At the HSE03 level, Na2BaPtO4 (space group #119) (remark: without LO-TO splitting) shows a highest-frequency Γ mode without LO–TO splitting of 730 cm^-1.
According to optB88-vdW, IrRh (space group #187) has an electronic DOS in a window of about ±0.2 eV centered on the Fermi energy of 1.492 states/eV per atom and a Fermi-surface average of v_F of 4.125 10⁵ m/s.
According to PBEsol, NiZnGe (space group #47) has an E_form of -0.12 eV/atom.
According to r2SCAN+D3(BJ), ZrSn3S7Se (space group P3m1) (+3.38% shear strain between [11-20] and [1-100]) has a mean nearest-neighbour (NN) spacing of 2.560 Å, a shortest bond length from Zr to its first coordination sphere of 2.551 Å and a maximum first-shell bond length around zirconium of 2.583 Å.
At the PBEsol level, NaZnSeH (space group #166) ((11-20) biaxial strain, ε = -1.5%) shows an E(ε) − E(0) of 1.697 meV per atom and a direction-averaged in-plane stress σ_ip (positive for tension) of -1.023 GPa.
At the HSE06 level, CdCu2SiS4 (space group Pmn21) shows a computed E_g (direct) of 2.340 eV. Measurements on CdCu2SiS4 (Pmn21) find a band gap of 2.45 eV (orthorhombic).
At the MACE-MPA-0 (machine-learned potential) level, MgZrGa6 (space group #123) (remark: without LO-TO splitting) shows a highest-frequency Γ mode without LO–TO splitting of 229 cm^-1.
According to HSE06, BaLa3Zn2 (space group #99) has a min. optical phonon freq. at Γ (imag. as negative) of 35.60 cm^-1.
At the WC level, CaAuZn2 (space group #160) shows a cell volume per atom of 20.7 A^3/atom.
According to HSE06, Ag2ZnCl4 (space group I-42m) has an effective mass of electrons of 0.40 mₑ.
According to r2SCAN+SOC, Nb7Au (space group #123) (P = 8 GPa) has a cell volume per atom of 17.2 A^3/atom.
At the PBEsol level, HfTiMoAg (space group #99) shows a bulk modulus B of 144 GPa.
According to r²SCAN, Ta2CrCo (space group I4/mmm) has a magnetic moment of 0.28 μB per atom.
At the r²SCAN level, KNaTl2I4 (space group P2/m) (+3% uniaxial strain along [100], other dimensions held) (remark: without LO-TO splitting) shows a highest-frequency Γ mode without LO–TO splitting of 121 cm^-1.
At the PBEsol level, Pt3Ni2Ag (space group P4/mmm) shows a ρ of 16.25 g/cc, a mean nearest-neighbour (NN) spacing of 2.606 Å, a lattice parameter a of 2.720 Å, a lattice parameter c of 11.20 Å and an Ag-site bond length averaged over the 12 nearest neighbours of 2.818 Å.
According to HSE06+D3, Sn2SiS2Se4 (space group P3m1) (at 2 GPa) has a lattice parameter a of 3.606 Å, a lattice parameter c of 17.70 Å, a ρ of 5.379 g/cc, a mean nearest-neighbour (NN) spacing of 2.550 Å, a shortest bond length from S to its first coordination sphere of 2.411 Å and a maximum first-shell bond length around sulfur of 2.547 Å.